Computed values

compound & theory & remark & upper limit of log10 k∞ (k∞ in s⁻¹) at 200 °C & upper limit of log10 k∞ (k∞ in s⁻¹) at 300 °C & upper limit of log10 k∞ (k∞ in s⁻¹) at 400 °C \\
\hline
gas-phase reaction BeH2 → BeH + H & a collision-limit estimate on ωB97M-V//PBE0-D3(BJ) & not checked against measurements & -28.0 & -20.2 & -14.7 \\
gas-phase reaction Ge(NEt2)2 → Ge(NEt2) + NEt2 & a collision-limit estimate on r²SCAN-D4//PBE0-D3(BJ) & not checked against measurements & -7.8 & -2.9 & 0.5 \\
the gas-phase reaction SnH2(NH2Me) → SnH2 + MeNH2 & a collision-limit estimate on PBE0-D3(BJ) & not checked against measurements & 6.1 & 8.0 & 9.3 \\
gas-phase reaction SnF2 → SnF + F & a collision-limit estimate on r²SCAN-D4//PBE0-D3(BJ) & not checked against measurements; spin-orbit coupling is treated only roughly & -40.1 & -30.3 & -23.4 \\